{"compound": "orthorhombic Zr2NbRu3Si3", "space_group": "Amm2, orthorhombic", "system": "ε_[010] = -3%, uniaxial", "method": "PBE", "density of states within about 0.2 eV of the Fermi energy [states/eV per atom]": 0.591}
{"compound": "Hf2CN", "space_group": "Pmmn", "system": "-1.6% biaxial strain in the (100) plane", "method": "optB88-vdW", "density of states within about 0.2 eV of the Fermi energy [states/eV per atom]": 0.190, "strain-induced change in total energy [meV per atom]": 11.60, "average in-plane stress (tensile positive) [GPa]": -9.843}